monoclinic BaCF (C2/m), P_{C}, 1 in 8
functional: hybrid DFT (HSE06)
energy of substitution: 1.1 eV

GaAl5Sb6 (R3), Hg substituting for Ga, 1 in 4
functional: DFT (PBEsol)
remark: doubtful
energy of substitution: 0.8 eV

trigonal ZrSnS2Se2 (P-3m1), Sb_{Sn}, 1 in 4
functional: PET-OMat-S+D3(BJ) (machine-learned potential)
energy of substitution: 1.0 eV

cubic Pt7In (Fm-3m), Ag_{In}, 1 in 4
functional: DFT (PBEsol)
remark: doubtful
energy of substitution: 1.2 eV

monoclinic SrCaN4 (C2), Eu_{Sr}, 1 in 4
functional: DFT (PBEsol)
energy of substitution: -0.8 eV

orthorhombic WP2, Cu_{W}, 1 in 12
functional: SevenNet-0 (machine-learned potential)
energy of substitution: 1.7 eV

tetragonal SrMg2PtSi (I4mm), Ag_{Pt}, 1 in 5
functional: rMS-RPBEl
remark: doubtful: it includes the strain energy of another functional's geometry
energy of substitution: 1.2 eV

Pb3O4 (P42/mbc), Ge substituting for Pb (3-fold site), 1 in 12
functional: hybrid DFT (HSE06)
energy of substitution: 0.0 eV